DFT results

## Ag2Bi in R-3m
GGA-PBEsol results
V/N: 21 Å3/atom

## HfZr3Si4Se4 in I4mm
GGA-PBEsol results
enthalpy of formation: -1.2 eV atom⁻¹

## SiGe3N4O2 in P1, +0.8% uniaxial strain along [010]
GGA-PBE results
remark: doubtful
hole effective mass (harmonic mean over directions): 2.507 m_e

## B2 NiZr
GGA-PBEsol results
density ρ: 7.850 g/cm^3
average nearest-neighbor distance ⟨dNN⟩: 2.741 Å
cell parameter a: 3.165 Å
⟨dNN⟩ (Zr site, 8-fold coordination): 2.741 Å

## Mo3SSe5, freestanding sheet
r²SCAN results
remark: doubtful
IP: 5.5 eV

## ordered CdSe0.5Te0.5 in P-4m2
GGA-PBEsol results
calculated energy band gap: 0.4 eV

## ZrSnSe4, freestanding sheet, +0.5% uniaxial strain along a shortest lattice vector
GGA-PBEsol results
cell parameter a: 3.730 Å
lattice parameter b: 6.656 Å
average nearest-neighbor distance ⟨dNN⟩: 2.684 Å
thickness between the outermost atoms: 3.191 Å
minimum first-shell coordination distance d_min of Zr: 2.675 Å
d_max from Zr to its first coordination shell: 2.710 Å

## ilmenite-type magnesium metastannate, at 3 GPa
HSE06@PBE results
calculated energy band gap: 4.5 eV
experimental value: MgSnO3 (phase not stated): optical gap 3.38 eV (film, direct allowed, spray-deposited from 1:1 Mg:Sn solution, annealed at 500 C, Tauc plot)